Calculations on an In atom (bonded to 5 O at 1.99 to 2.34 Å; 2.9 Å from the defect's centre; 0.5 Å into the amorphous SiO2 from the interface) at an O vacancy with added Cl (charge +1; 0.6 Å into the amorphous InGaZnO4 from the interface) in a stack of amorphous SiO2 on amorphous InGaZnO4 with HSE (remark: one small model of the interface; includes a wider rearrangement of the stack) yield an intrinsic-atomic-orbital (IAO) charge of In (ground state) of 1.28 e.